First-principles data

Formula & System & Functional & Remark & Isotropic ¹H hyperfine coupling [MHz] & Principal ¹H hyperfine value (smallest in size) [MHz] & Principal ¹H hyperfine value (middle in size) [MHz] & Principal ¹H hyperfine value (largest in size) [MHz] \\
\hline
a-InGaZnO$_4$ & H atom (neighbours Zn at 1.70 Å (which has 3 O), Zn at 1.73 Å (3 O); nearest O at 2.63 and 2.65 Å) with the most spin in its sphere at interstitial H (charge 0; as H on metal; nearest metals Zn at 1.7 Å, Zn at 1.7 Å, Ga at 3.1 Å, Ga at 3.2 Å and Zn at 3.4 Å) & LAK on r2SCAN geometries & a learned potential made the glass; the structure isn't a minimum in HSE06; this form is never the stable one in HSE06 & 378 & 376 & 378 & 379 \\